Calculated properties

When ordered PtSe₁.₇₅Te₀.₂₅ [P3m1] is calculated with rVV10, the formation energy is -0.34 eV/atom.
We ran SOGGA on BaPb₄S₅ [Immm] (remark: doubtful: it includes the strain energy of another functional's geometry) and found that its formation energy is -0.82 eV/atom.
When Ca2SeF2 [P-3m1] is calculated with SevenNet-l3i5 (machine-learned potential), the formation energy is -3.13 eV/atom.
We ran r2SCAN meta-GGA on Ti3Co5Al2 [P4/mmm] and found that its formation energy is -0.51 eV/atom.
When CrPt₆Sb [P4/mmm] is calculated with DFT (PBEsol), the formation energy is -0.19 eV/atom.
When V4GaSi [P4/mmm] is calculated with DFT-LDA, the formation energy is -0.37 eV/atom.
When Hf₄InSn [Cmmm] is calculated with PET-MAD-S 1.6 (machine-learned potential), the formation energy is -0.23 eV/atom.
We ran LAK on RbKCuP [P2₁/m] (remark: doubtful: it includes the strain energy of another functional's geometry) and found that its formation energy is -0.45 eV/atom.
We ran PET-OMat-S (machine-learned potential) on MnNiSn [F4̄3m] and found that its formation energy is -0.10 eV/atom.
When Cd₂HgS₂Te [Cm] is calculated with optB86b-vdW (remark: doubtful: it includes the strain energy of another functional's geometry), the formation energy is -0.41 eV/atom.
We ran MACE-MPA-0 (machine-learned potential) on Cu2SiS4 [I-42m] (remark: doubtful: it relaxed to a cell whose proportions differ from the given one's by over 8%) and found that its formation energy is -0.34 eV/atom.
When In₄As₃PS₄ [Cm] is calculated with mBEEF (remark: doubtful: it includes the strain energy of another functional's geometry), the formation energy is -0.30 eV/atom.
When Ti₆Ge₂Si [P6̄2m] is calculated with WC, the formation energy is -0.71 eV/atom.
When La₃Ag₂NiGa₂Sn [Cm] is calculated with MACE-MPA-0 (machine-learned potential), the formation energy is -0.51 eV/atom.
We ran PET-MAD-S 1.6+D3(BJ) (machine-learned potential) on ordered In₀.₃₇₅Al₀.₆₂₅Sb₀.₈₇₅As₀.₁₂₅ [R3m] and found that its formation energy is -0.22 eV/atom.
We ran RPA@PBEsol on NbMn₂Ga [Fm3̄m] (spins ferromagnetic) (remark: doubtful: it includes the strain energy of another functional's geometry) and found that its formation energy is -0.22 eV/atom.
We ran r2SCAN meta-GGA on Mg₃La₃IrPd₂ [P6̄2m] and found that its formation energy is -0.65 eV/atom.
We ran r2SCAN meta-GGA on ScBi3Al2O9 [C2/m] (remark: doubtful: it includes the strain energy of another functional's geometry) and found that its formation energy is -2.27 eV/atom.
When Zr₄TaN₄ [I4/m] is calculated with PET-OMAD-S (machine-learned potential), the formation energy is -1.72 eV/atom.
When ZrSn₂SSe₅ [P3m1] is calculated with r²SCAN+rVV10, the formation energy is -0.86 eV/atom.
When W₂Te [C2/m] is calculated with r2SCAN meta-GGA, the formation energy is 0.32 eV/atom.
When Cu₆Ga₂BiSb [P6̄m2] is calculated with DFT-LDA, the formation energy is 0.19 eV/atom.
We ran AM05 on Y₃Sc₃Ga₂N₈ [R3m] (remark: doubtful: it includes the strain energy of another functional's geometry) and found that its formation energy is -1.34 eV/atom.
When TiMo₂SiN₂ [P4mm] is calculated with BEEF-vdW, the formation energy is -0.18 eV/atom.
We ran vdW-DF3-opt1 on Sr₆Pt₂Au [P3̄1m] and found that its formation energy is -0.63 eV/atom.
We ran PET-OMat-S (machine-learned potential) on Fe₃Pt₄Ga [Pmmm] and found that its formation energy is -0.32 eV/atom.
When Au₃Ag₄In₂ [C2/m] is calculated with AM05 (remark: doubtful: it includes the strain energy of another functional's geometry), the formation energy is -0.12 eV/atom.
When LaZrPd₆ [P4/mmm] is calculated with r2SCAN meta-GGA, the formation energy is -0.84 eV/atom.
We ran MS-B86bl on LuScSi2 [Amm2] (remark: doubtful: it includes the strain energy of another functional's geometry) and found that its formation energy is -0.78 eV/atom.
When Pt₂Ni₂AgRu₃ [P1] is calculated with HSE06 hybrid DFT (remark: doubtful: it includes the strain energy of another functional's geometry), the formation energy is 0.29 eV/atom.
When BaAl2ZrO6 [R32] is calculated with DFT (PBEsol), the formation energy is -3.03 eV/atom.
We ran PET-OMat-S (machine-learned potential) on PbSn₂S₃ [P3̄m1] and found that its formation energy is -0.47 eV/atom.